## β-Si3N4 in P63/m, Hf on Si's site next to interstitial O, charge -2, C1 but nearly Cs symmetry, atom: the defect's O, with 1 Si and 1 Hf as neighbours
r²SCAN results
∠Si–O–Hf: 132 degrees